DFT results

Compound  Case  Theory  Remark  Result
HfO2(-111) (monoclinic, hydroxylated, 2.3 terminal OH nm⁻² + 2.3 bridging OH nm⁻²)  surface Hf atom (bonded to 6 O, and to N of the adsorbate; 1.5 Å below the adsorbate-free surface's top heavy atom) beside the adsorbed product of the step O-H* + O-Hf(NMe2)3* → (O)2Hf(NMe2)2* + HNMe2 (earlier: Hf(NMe2)4 binds at O-H and loses NMe2 as HNMe2), surface coverage 0.76 nm⁻²  r2SCAN ΔSCF on r2SCAN+rVV10 geometries  its lab check passed, but had no case like this; the product may have lower forms; less sure for a transition metal in a compound  EB(Hf 4f7/2) − EB(substrate Hf 4f7/2) -0.07 eV; ΔBE_initial(Hf 4f7/2) vs. substrate peak -0.06 eV; Hf 4f7/2 XPS shift due to final-state effects, measured from the substrate's own peak -0.01 eV
partially F-terminated AlN(0001) (three F to every four top Al atoms)  Hf atom (bonded to 4 Cl, and to 2 F of the surface) of intact adsorbed HfCl4, surface coverage 1.00 nm⁻²  PBEsol ΔSCF on r2SCAN+rVV10 geometries  not checked against measurements; the slab has an unscreened polarization field; a bond of the surface opens; less sure for a transition metal in a compound  Hf 4f7/2 chemical shift referenced to the hafnium atom bonded to 4 Cl in the free HfCl4 molecule -0.35 eV
gaseous tetramethoxohafnium (Hf(OMe)4)  Hf atom (bonded to 4 O), isolated-molecule calculation  RPBE ΔSCF on r2SCAN+rVV10 geometries  its lab check passed, but lacked some of these elements; less sure for a transition metal in a compound  Hf 4f7/2 chemical shift referenced to the hafnium atom bonded to 4 Cl in the free HfCl4 molecule -2.67 eV
clean In2O3(111) (bixbyite, space group Ia-3)  Hf atom (in Cl3Hf; bonded to 3 Cl, and to 2 O of the surface) of the adsorbed product of the step HfCl4 → HfCl3* + Cl*, surface coverage 0.56 nm⁻²  r2SCAN ΔSCF on r2SCAN+rVV10 geometries  not checked against measurements; the product may have lower forms; less sure for a transition metal in a compound  Hf 4f7/2 chemical shift referenced to the hafnium atom bonded to 4 Cl in the free HfCl4 molecule -2.63 eV; initial-state contribution to the Hf 4f7/2 core-level shift relative to Hf bonded to 4 Cl in gas-phase HfCl4 -1.44 eV; screening contribution to the Hf 4f7/2 binding energy shift with respect to Hf bound to 4 Cl atoms in gaseous HfCl4 -1.19 eV
OH-covered β-Ga2O3(010) (terminal hydroxyl density 5.8 nm⁻², bridging hydroxyl density 5.8 nm⁻²)  Hf atom (in Cl3Hf; bonded to 3 Cl, and to 3 O of the surface) of the adsorbed product of the step O-H* + HfCl4 → O-HfCl3* + HCl, surface coverage 0.73 nm⁻²  r2SCAN ΔSCF on r2SCAN+rVV10 geometries  not checked against measurements; the product may have lower forms; less sure for a transition metal in a compound  Hf 4f7/2 chemical shift referenced to the hafnium atom bonded to 4 Cl in the free HfCl4 molecule -1.88 eV; initial-state contribution to the Hf 4f7/2 core-level shift relative to Hf bonded to 4 Cl in gas-phase HfCl4 -0.83 eV; screening contribution to the Hf 4f7/2 binding energy shift with respect to Hf bound to 4 Cl atoms in gaseous HfCl4 -1.05 eV
hydroxylated alpha-phase Al2O3 (0001) with 15.3 × 10¹⁴ bridging OH groups per cm²  Hf atom (in C12H30HfN3; bonded to 3 N, and to 3 O of the surface) of the adsorbed product of the step O-H* + Hf(NEt2)4 → O-Hf(NEt2)3* + HNEt2, surface coverage 0.73 nm⁻²  r2SCAN ΔSCF on r2SCAN+rVV10 geometries  not checked against measurements; the product may have lower forms; less sure for a transition metal in a compound  core-level Hf 4f7/2 binding-energy shift (relative to Hf bonded to 4 N in gaseous Hf(NEt2)4) -0.58 eV; initial-state part of the Hf 4f7/2 shift (relative to Hf bonded to 4 N in gaseous Hf(NEt2)4) 0.01 eV; final-state (screening) part of the Hf 4f7/2 shift (relative to Hf bonded to 4 N in gaseous Hf(NEt2)4) -0.59 eV
bare TiN(100)  Hf atom (bonded to 4 O, and to N of the surface) of intact adsorbed Hf(OMe)4, coverage 0.86 per nm²  RPBE ΔSCF on r2SCAN+rVV10 geometries  not checked against measurements; less sure for a transition metal in a compound  core-level Hf 4f7/2 binding-energy shift (relative to Hf bonded to 4 O in gaseous Hf(OMe)4, after adding the adsorbate-free surface's work function) -2.84 eV
Ru(0001), with a quarter layer of O in hcp hollows (2×2)  Hf atom (bonded to H and 12 C) of intact adsorbed HfCp2Me2, coverage 0.99 per nm²  PBEsol ΔSCF on r2SCAN+rVV10 geometries  not checked against measurements; at best metastable, as a reacted form is lower; less sure for a transition metal in a compound  core-level Hf 4f7/2 binding-energy shift (relative to Hf bonded to 12 C in gaseous HfCp2Me2, after adding the adsorbate-free surface's work function) 0.17 eV
SiO2 (amorphous, 4.1 surface OH per nm²)  Hf atom (in C12H33HfN4; bonded to 4 N, and to 2 O of the surface) of reacted Hf(NEtMe)4 (turned into C12H33HfN4 (with H from the slab, on O)), surface coverage 0.69 nm⁻²  PBEsol ΔSCF on r2SCAN+rVV10 geometries  not checked against measurements; one small patch, and a learned potential made the glass; the surface is metastable, as it has a lower form; other products may be lower; less sure for a transition metal in a compound  shift in Hf 4f7/2 binding energy from that of Hf with 4 N nearest neighbours in Hf(NEtMe)4 vapour 0.06 eV
clean hexagonal La2O3(0001)  Hf atom (in C6H18HfN3; bonded to 3 N, and to 2 O of the surface) of the adsorbed product of the step Hf(NMe2)4 → Hf(NMe2)3* + NMe2*, surface coverage 0.83 nm⁻²  r2SCAN ΔSCF on r2SCAN+rVV10 geometries  not checked against measurements; the product may have lower forms; a little less sure, as it converged slowly; less sure for a transition metal in a compound  Hf 4f7/2 BE shift vs. Hf coordinated by 4 N in a free TDMAH molecule -0.95 eV; final-state (screening) part of the Hf 4f7/2 shift (relative to Hf bonded to 4 N in gaseous Hf(NMe2)4) -0.84 eV
β-Si3N4(0001) (6.0 NH2/nm², 6.0 NH/nm²)  Hf atom (in Cl2H2HfN; bonded to N and 2 Cl, and to 4 N of the surface) of the adsorbed product of the step N-HfCl3* + NH3 → N-HfCl2(NH2)* + HCl (earlier: HfCl4 binds at N-H and loses Cl as HCl), surface coverage 0.67 nm⁻²  r2SCAN ΔSCF on r2SCAN+rVV10 geometries  not checked against measurements; the product may have lower forms; less sure for a transition metal in a compound  Hf 4f7/2 chemical shift referenced to the hafnium atom bonded to 4 Cl in the free HfCl4 molecule -4.35 eV; initial-state contribution to the Hf 4f7/2 core-level shift relative to Hf bonded to 4 Cl in gas-phase HfCl4 -3.03 eV; screening contribution to the Hf 4f7/2 binding energy shift with respect to Hf bound to 4 Cl atoms in gaseous HfCl4 -1.32 eV
pristine p(2×2)-reconstructed Ge(100) with buckled dimers  Hf atom (bonded to 4 Cl, and to Ge of the surface) of intact adsorbed HfCl4, surface coverage 0.78 nm⁻²  r2SCAN ΔSCF on r2SCAN+rVV10 geometries  not checked against measurements; less sure, as electrons probably drifted into a level that the hole pulls down; less sure for a transition metal in a compound  Hf 4f7/2 chemical shift referenced to the hafnium atom bonded to 4 Cl in the free HfCl4 molecule -2.81 eV; screening contribution to the Hf 4f7/2 binding energy shift with respect to Hf bound to 4 Cl atoms in gaseous HfCl4 -2.35 eV
clean, distorted cubic TaN(100) surface  Hf atom (bonded to 4 Cl, and to N of the surface) of intact adsorbed HfCl4, surface coverage 0.65 nm⁻²  r2SCAN ΔSCF on r2SCAN+rVV10 geometries  not checked against measurements; the thin slab distorts; the surface is metastable, as it has a lower form; the slab is probably too thin, so it may be 0.4 eV off; less sure for a transition metal in a compound  XPS chemical shift of Hf 4f7/2 vs. Hf bonded to 4 Cl in HfCl4(g) (adsorbate-free surface work function added) -5.34 eV; hafnium 4f7/2 chemical shift (initial-state part, relative to hafnium bonded to 4 Cl in HfCl4 vapour, after adding the work function of the surface without adsorbates) -1.97 eV; relaxation contribution to the Hf 4f7/2 chemical shift relative to Hf bonded to 4 Cl in the free HfCl4 molecule, after addition of the adsorbate-free substrate's work function -3.37 eV
Mo(110) with half a monolayer of O adsorbed at three-fold hollows in a (2×1) pattern  Hf atom (bonded to 4 I, and to 2 O of the surface) of intact adsorbed HfI4, surface coverage 0.89 nm⁻²  PBEsol ΔSCF on r2SCAN+rVV10 geometries  not checked against measurements; less sure for a transition metal in a compound  XPS chemical shift of Hf 4f7/2 vs. Hf bonded to 4 I in HfI4(g) (adsorbate-free surface work function added) -1.93 eV
pristine C54 TiSi2(001)  Hf atom (bonded to 4 N, and to 2 Si of the surface) of intact adsorbed Hf(NMe2)4, surface coverage 0.64 nm⁻²  r2SCAN ΔSCF on r2SCAN+rVV10 geometries  not checked against measurements; the thin slab distorts; the surface is metastable, as it has a lower form; less sure for a transition metal in a compound  core-level Hf 4f7/2 binding-energy shift (relative to Hf bonded to 4 N in gaseous Hf(NMe2)4, after adding the adsorbate-free surface's work function) -0.99 eV; initial-state part of the Hf 4f7/2 shift (relative to Hf bonded to 4 N in gaseous Hf(NMe2)4, after adding the adsorbate-free surface's work function) 1.35 eV; final-state (screening) part of the Hf 4f7/2 shift (relative to Hf bonded to 4 N in gaseous Hf(NMe2)4, after adding the adsorbate-free surface's work function) -2.34 eV
InGaZnO4 (amorphous, 6.9 surface OH per nm²)  Hf atom (in Cl2Hf; bonded to 2 Cl, and to 2 O of the surface) of the adsorbed product of the step O-H* + O-HfCl3* → (O)2HfCl2* + HCl (earlier: HfCl4 binds at O-H and loses Cl as HCl), surface coverage 0.86 nm⁻²  HSE06 ΔSCF on r2SCAN+rVV10 geometries  not checked against measurements; one small patch, and a learned potential made the glass; the surface is metastable, as it has a lower form; the product may have lower forms; less sure for a transition metal in a compound  Hf 4f7/2 chemical shift referenced to the hafnium atom bonded to 4 Cl in the free HfCl4 molecule -3.36 eV
uncovered (110) face of tungsten  Hf atom (bonded to 4 F, and to W of the surface) of intact adsorbed HfF4, surface coverage 0.88 nm⁻²  PBEsol ΔSCF on r2SCAN+rVV10 geometries  not checked against measurements; less sure for a transition metal in a compound  XPS chemical shift of Hf 4f7/2 vs. Hf bonded to 4 F in HfF4(g) (adsorbate-free surface work function added) -4.42 eV